First-principles data

| formula | space group | case | method | remark | result |
|---|---|---|---|---|---|
| F in place of one Ru atom 0.8 Å below the stepped Ru(10-15) surface | - | F relaxes off the site | rev-vdW-DF2 | metastable, as the impurity lies lower away from the site | signed vertical distance of F above the clean slab's top atoms 0.40 Å; Δr(F) relative to the lattice site 2.17 Å; shortest F–Ru distance 2.10 Å; Bader charge of the fluorine atom -0.65 e; max. host atom displacement 0.09 Å |
| MgZn2-type KAg2 | - | r2SCAN structure | LAK + Boltzmann transport with a constant mean free path | the same calculation in r2SCAN missed its lab check | Hall carrier concentration n_H at 295 K (from the magnitude of the mean R_H) 2.96 ×10²² cm⁻³; Hall mobility at 295 K normalized to a 1 nm mean free path 1.04 cm² V⁻¹ s⁻¹ |
| amorphous indium-silicon-zinc oxide with a cation ratio of In:Si:Zn = 3:1:2 | - | - | DFT (r2SCAN) | a learned potential made the glass; not checked against measurements | average In-O bond length 2.188 Å; average Si-O bond length 1.634 Å; average Zn-O bond length 2.028 Å; average coordination number of In 5.58; average coordination number of Si 4.00; average coordination number of Zn 4.33 |
| fragmentation of surface-bound Co(CH3CH(CH3)NC(CH2)NCH(CH3)CH3) into adsorbed atomic cobalt and adsorbed CH3CH(CH3)NC(CH2)NCH(CH3)CH3 on the silicon-terminated CoSi2(111) facet | - | - | r²SCAN+rVV10//rev-vdW-DF2 | the same calculation in rev-vdW-DF2 missed its lab check; the saddle has no imaginary mode on a rigid slab; DFT didn't follow the whole path; the saddle is mainly another motion than the bond's breaking | E_TS − E_IS, with the adsorbed reactant as initial state 1.47 eV |
| bare α-Al2O3(0001) | - | etch step *Al + *OH + HCl(g) → *Al-Cl + H2O(g) (HCl turning OH into H2O; once the site has reacted with 1 HCl), 1.37 nm² cell | rev-vdW-DF2//r²SCAN+rVV10 | not checked against measurements | ΔE_ads before reaction (negative if bound) -0.83 eV; net reaction energy including product desorption, relative to the separated reactants 0.44 eV; reaction energy before product desorption, relative to the separated reactants -0.95 eV; E_des(product) 1.39 eV |
| thermal ALD, film: NiSi, starting surface: NiSi(111), mixed Ni/Si termination, pulse sequence: Ni(CO)4, SiH4 | - | doses: 10 Pa for 2 s then 100 Pa for 10 s, with 5 s purges | a mean-field microkinetic model on RPBE//rev-vdW-DF2 (worse than guessing on published processes) | this model missed its lab check; growth from the precursor alone may be false; the model has no sink for the precursor's carbon, so any that stays limits growth; no growth of NiSi; that may be false, as this functional puts deposition too far uphill | net Ni deposition per ALD cycle at 100 °C 0.00 atoms/nm²; net Si deposition per ALD cycle at 100 °C 0.00 atoms/nm²; net Ni deposition per ALD cycle at 400 °C 0.00 atoms/nm²; net Si deposition per ALD cycle at 400 °C 0.00 atoms/nm² |
| Mn diffusion along the coincidence interface of Cu(111) with Ti-terminated TiN(111) | - | matched at 4:3 surface cells, rotated by 30°, TiN strained by -2.4% and -2.4% | DFT (r2SCAN) | this method missed its lab check; an idealized interface; may depend on the cell's width | manganese interstitial or interstitialcy migration barrier in the [-101] direction 0.81 eV; manganese interstitial or interstitialcy migration barrier in the [1-21] direction 0.81 eV |
| SiH3(NMe2) adsorbed on hydroxylated monoclinic HfO2(-111), with 2.3 terminal OH and 2.3 bridging OH per nm² | - | coverage 0.76 per nm², intact | r²SCAN+rVV10 | - | net Bader charge of the adsorbate 0.28 e; change in vacuum level on adsorption -0.19 eV |
| amorphous SiO2 with 4.1 OH/nm² | - | band of the rock of CH3 bonded to Si (mixed with the antisymmetric Si-C stretch of CH3 bonded to Si; the 2nd highest in wavenumber of 3 such; 2 modes per cell) at the reacting site after the step O-H* + SiMe3Cl → O-SiMe3* + HCl, 1.5 nm² cell | rev-vdW-DF2 | such values missed their lab check in r2SCAN+rVV10; one small patch, and a learned potential made the glass; the product may have lower forms | intensity-weighted average harmonic wavenumber 744 cm⁻¹ |
| amorphous 3:1:1 indium-gallium-zinc oxide | - | In atom (bonded to 6 O; 3.57 Å from the defect) at an O vacancy (charge +2; the missing O was bonded to 3 In and 1 Ga; nearest metals Ga at 2.1 Å, In at 2.5 Å, In at 2.5 Å, In at 2.7 Å and In at 3.3 Å) | LAK on r²SCAN geometries | such values missed their lab check, which had only other elements; a learned potential made the glass | quadrupole coupling constant C_Q of ¹¹⁵In -206 MHz |
| amorphous In2O3 | - | nearest metal to an H on metal at an O vacancy holding two H (charge 0) | r²SCAN ΔSCF | not checked against measurements; a learned potential made the glass; some sites aren't minima in HSE06; some sites include a lasting rearrangement of the glass | average In 3d binding energy shift for 8 sites occupied by In, with respect to the In average in the defect-free film 0.20 eV; In 3d BE shift vs. the defect-free film's In mean (lowest of 8 In sites) -0.30 eV; highest indium 3d binding-energy shift among the 8 sites occupied by indium, with that element's mean in the defect-free film taken as zero 0.55 eV; In 3d XPS BE shift variability between sites where the probed atom is In (1 SD, n = 8) 0.27 eV |
| amorphous-phase InGaZnO4 | - | O atom (bonded to 2 Ga and 1 Zn; 3.42 Å from the defect) at an O vacancy holding one H (charge +1; as H on metal; the missing O was bonded to 1 Ga and 2 Zn; nearest metals Zn at 1.9 Å, Zn at 2.1 Å, Ga at 2.1 Å, Zn at 2.8 Å and In at 3.3 Å) | DFT (r2SCAN) | such values missed their lab check; a learned potential made the glass; includes a lasting rearrangement of the glass | oxygen-17 quadrupolar coupling C_Q 4.87 MHz; electric-field-gradient (EFG) asymmetry η 0.58 |
| amorphous 10:1:1 indium-gallium-zinc oxide | - | In atom (bonded to 6 O; 3.84 Å from the defect) at an O vacancy holding one H (charge -1; as H on metal; the missing O was bonded to 4 In; nearest metals In at 1.7 Å, In at 1.9 Å, In at 2.2 Å, In at 3.1 Å and In at 3.7 Å) | HSE06 on r²SCAN geometries | such values missed their lab check, which had only other elements; a learned potential made the glass; it may ionize in a larger cell; metals trap two of the electrons, and in HSE06 such forms are almost never as stable as charge +1 | quadrupole coupling constant C_Q of ¹¹⁵In -145 MHz |
| beta-Si3N4 | P63/m | Si on N's site next to interstitial H, charge +1, spin 1/2, on the N site with 3 Si at a mean 1.74 Å, about Cs symmetry, nucleus: Si with 4 N at 1.70 to 1.83 Å, 4.62 Å from the atom with the most spin | PBEsol on HSE06 geometries | this charge is never the stable one; the isotropic part lacks core polarization | isotropic hyperfine interaction with the ²⁹Si nucleus -22.9 MHz; ²⁹Si dipolar hyperfine coupling T (A∥ = a_iso + 2T) -1.63 MHz |
| interstitial oxygen in amorphous indium zinc oxide (In:Zn = 1:3) | - | at a site where it rests at charge 0 as a peroxide ion, with O bonded to Zn at 1.95 Å, In at 2.21 Å, and O bonded to Zn at 1.95 Å, Zn at 2.06 Å, Fermi level at the conduction band minimum, against ½O2 | HISS | a learned potential made the glass; not checked against measurements, and a related check on crystals missed; a single hole may be bound too weakly; one site in one model; includes a lasting rearrangement of the glass | formation energy in charge state -1 0.56 eV |
| Co | Fm-3m, no. 225 | one nitrogen atom captured by a single vacancy, ferromagnetic | PBEsol on rescaled RPBE geometries | not checked against measurements | log10 of the vacancy concentration per host atom required to trap 50% of the N at 100 °C -6.4; log10 of the vacancy concentration per host atom required to trap 50% of the N at 400 °C -3.9; log10 of the vacancy concentration per host atom required to trap 50% of the N at 800 °C -2.7 |